First-principles data

formula	space group	case	method	remark	result	measured
NaBC	P6_3/mmc, hexagonal	(0001) plane strained biaxially by -1.5%	r2SCAN+D3(BJ)-ATM	doubtful	orientationally averaged electronic relative permittivity εr,∞ 7.673; zero-frequency electronic refractive index (directional average) 2.770	-
K2NiF4-type Ba2SnO4	-	+2% strain along the [110] axis, no transverse cell relaxation	AM05	-	orientationally averaged electronic relative permittivity εr,∞ 4.272; zero-frequency electronic refractive index (directional average) 2.067	-
SnO2	P3221	-	PBEsol	-	orientationally averaged electronic relative permittivity εr,∞ 3.909; zero-frequency electronic refractive index (directional average) 1.977; ne − no 0.051	SnO2 (cassiterite, P42/mnm): size of the birefringence 0.098 (at 589 nm); SnO2 (rutile, P42/mnm): electronic permittivity 4 (directional average), refractive index 2.006
Cs2Ag2Si3C	Pmm2, orthorhombic	-	PBEsol	doubtful	orientationally averaged electronic relative permittivity εr,∞ 5.311; zero-frequency electronic refractive index (directional average) 2.304	-
Cu2ScAlCl8	C2, monoclinic	-	PBEsol+D3(BJ)-ATM	-	orientationally averaged electronic relative permittivity εr,∞ 3.715; zero-frequency electronic refractive index (directional average) 1.927	-
Cs2KInBr2Cl2	P2/m, monoclinic	-	r²SCAN	-	orientationally averaged electronic relative permittivity εr,∞ 2.839; zero-frequency electronic refractive index (directional average) 1.685	-
MgHfIrGa	F-43m, cubic	-	PBEsol+D3(BJ)-ATM	doubtful	orientationally averaged electronic relative permittivity εr,∞ 18.51; zero-frequency electronic refractive index (directional average) 4.302	-
Ga4Te3SSe2	Cm, monoclinic	-	PBEsol	doubtful	orientationally averaged electronic relative permittivity εr,∞ 7.282; zero-frequency electronic refractive index (directional average) 2.699	-
MgCdZn3Te5	R3m, rhombohedral	-	PBEsol	doubtful	orientationally averaged electronic relative permittivity εr,∞ 8.284; zero-frequency electronic refractive index (directional average) 2.878	-
Rb2PtSe2	Immm, orthorhombic	-	PBEsol	-	orientationally averaged electronic relative permittivity εr,∞ 6.100; zero-frequency electronic refractive index (directional average) 2.470	-
MgCN2	I-42d, tetragonal	-	GAM	-	orientationally averaged electronic relative permittivity εr,∞ 2.772; zero-frequency electronic refractive index (directional average) 1.665; ne − no 0.336	-
Na2InGaH4	Amm2, orthorhombic	-	PBEsol	doubtful: two programs disagree under PBEsol	orientationally averaged electronic relative permittivity εr,∞ 7.432; zero-frequency electronic refractive index (directional average) 2.726	-